DFT results

Fe16MnTi7Si8(101) surface (I4mm, no. 107) by r2SCAN => specific surface energy 2.56 J/m2
SrGe5P6Se18 (Pc, no. 7) by r2SCAN+rVV10 => shear modulus of elasticity 14 GPa, Young modulus 34 GPa
Th3Ba2N4 (P-3m1, no. 164) by r2SCAN, for the best-conducting or the mean polarisation => lowest plasmon energy for the electric field along the most conductive direction or averaged over directions 2.18 eV
NiPtS2 (Pmmm) by r2SCAN => computed band-gap energy 0.00 eV
Ti2ScRbO6 (R-3, no. 148) by PBE0 => heat of formation -3.15 eV atom⁻¹
PClF4 (Cmcm, no. 63) by HSE06 => computed band-gap energy 7.37 eV
ZrMg2Dy4GeO12 (P-1, no. 2), U: 5, valence: 3 by r2SCAN+U, with Dy³⁺ and U = 5 eV => position of the highest occupied 4f level (r2SCAN+U) -1.4 eV, bottom of the unoccupied 4f states (r2SCAN+U) 4.9 eV
Ga3Ir (P4_2/mnm, no. 136) by r2SCAN => density ρ 9.49 g/cm3, energy of cohesion 4.29 eV atom⁻¹